Simulation summary

| Compound | Symmetry | Case | Method | Remark | Calculated band gap [eV] |
|---|---|---|---|---|---|
| Ca4SSe3 | Cmmm, orthorhombic | -2.4% isotropic strain within the (001) plane | r²SCAN+D4 | - | 2.36 |
| Ag3AuS2 | R32, rhombohedral | - | hybrid DFT (HSE06) | - | 2.11 |
| BaCaIrAgN | Imma, orthorhombic | (001) in-plane biaxial strain of +1%, no out-of-plane cell relaxation | HISS+SOC | - | 0.00 |
| Mg2LaZn4 | I4/mmm, tetragonal | - | hybrid DFT (HSE06) | - | 0.00 |
| Bi2O2Se | I4/mmm, tetragonal | under an applied pressure of 10 GPa | DD-r²SCANH | - | 1.25 |
| CdHg2Zn2Te5 | R3m, rhombohedral | in the unit cell of MgHg2Zn2Te5 | DFT-PBEsol | doubtful: the gap is so narrow that the bands may be crossed or inverted | 0.07 |
| Cd4Zn3S7 | R3m, rhombohedral | - | revPBE0+SOC | - | 3.07 |
| MgZnSn2As4 | I-4 | - | GW (G0W0 from r²SCAN) | - | 0.97 |